First-principles data

LaYO2Se (space group P21/m); r2SCAN shifted to the HSE06 gap; long-wavelength index of refraction: 2.21; high-frequency dielectric constant: 4.87; refractive index n (λ = 589 nm): 2.29; birefringence Δn at long wavelengths: 0.094; birefringence Δn at 589 nm: 0.116; Abbe no.: 19
Cs3AcNp2Te6 (space group C2/m); r2SCAN+rVV10 shifted to the HSE06 gap; long-wavelength index of refraction: 2.38; high-frequency dielectric constant: 5.68; refractive index n (λ = 589 nm): 2.78; birefringence Δn at long wavelengths: 0.193; birefringence Δn at 589 nm: 0.634; energy at which direct absorption first reaches 1 per micrometre: 2.09 eV
Ba2CaIn2As4 (space group #12); r2SCAN+rVV10 shifted to the HSE06 gap; long-wavelength index of refraction: 3.26; high-frequency dielectric constant: 10.6; refractive index n (λ = 589 nm): 3.74; birefringence Δn at long wavelengths: 0.166; birefringence Δn at 589 nm: 0.435; energy at which direct absorption first reaches 1 per micrometre: 1.06 eV
tin(II) tungstate (space group #65); r2SCAN shifted to the HSE06 gap; long-wavelength index of refraction: 2.51; high-frequency dielectric constant: 6.28; refractive index n (λ = 589 nm): 2.72; birefringence Δn at long wavelengths: 0.705; birefringence Δn at 589 nm: 1.121; energy at which direct absorption first reaches 1 per micrometre: 1.58 eV
KSrTbWO6 (space group F-43m); r2SCAN shifted to the HSE06 gap (remark: 4f levels left out); long-wavelength index of refraction: 2.03; high-frequency dielectric constant: 4.11; refractive index n (λ = 589 nm): 2.09; Abbe no.: 24; energy at which direct absorption first reaches 1 per micrometre: 4.47 eV; theoretical onset energy in excess of the band gap Eg: 0.52 eV
Ba2Ta2O7 (space group #63); r2SCAN shifted to the HSE06 gap; long-wavelength index of refraction: 2.04; high-frequency dielectric constant: 4.16; refractive index n (λ = 589 nm): 2.09; birefringence Δn at long wavelengths: 0.071; birefringence Δn at 589 nm: 0.077; Abbe no.: 33
K2MgZr2S6 (space group #12); r2SCAN+rVV10 shifted to the HSE06 gap; long-wavelength index of refraction: 2.36; high-frequency dielectric constant: 5.55; refractive index n (λ = 589 nm): 2.56; birefringence Δn at long wavelengths: 0.219; birefringence Δn at 589 nm: 0.329; energy at which direct absorption first reaches 1 per micrometre: 3.11 eV
CsYSe4 (space group #125); r2SCAN+rVV10 shifted to the HSE06 gap; long-wavelength index of refraction: 2.55; high-frequency dielectric constant: 6.52; refractive index n (λ = 589 nm): 2.82; birefringence Δn at long wavelengths: 0.485; birefringence Δn at 589 nm: 0.674; energy at which direct absorption first reaches 1 per micrometre: 2.47 eV
Pb2CeMnO6 (space group C2/m); r2SCAN+U shifted to the HSE06 gap; long-wavelength index of refraction: 2.58; high-frequency dielectric constant: 6.65; refractive index n (λ = 589 nm): 2.75; birefringence Δn at long wavelengths: 0.114; birefringence Δn at 589 nm: 0.145; energy at which direct absorption first reaches 1 per micrometre: 2.79 eV
BaSnS2 (space group #6); r2SCAN+rVV10 shifted to the HSE06 gap; long-wavelength index of refraction: 2.78; high-frequency dielectric constant: 7.75; refractive index n (λ = 589 nm): 3.15; birefringence Δn at long wavelengths: 0.399; birefringence Δn at 589 nm: 0.884; energy at which direct absorption first reaches 1 per micrometre: 1.33 eV
W2O3(PO4)2 (space group Pnma); r2SCAN shifted to the HSE06 gap; long-wavelength index of refraction: 1.91; high-frequency dielectric constant: 3.65; refractive index n (λ = 589 nm): 1.96; birefringence Δn at long wavelengths: 0.059; birefringence Δn at 589 nm: 0.060; Abbe no.: 24
PbBAsS4 (space group P21); r2SCAN shifted to the HSE06 gap + spin-orbit coupling; long-wavelength index of refraction: 2.72; high-frequency dielectric constant: 7.40; refractive index n (λ = 589 nm): 3.02; birefringence Δn at long wavelengths: 0.391; birefringence Δn at 589 nm: 0.599; energy at which direct absorption first reaches 1 per micrometre: 2.50 eV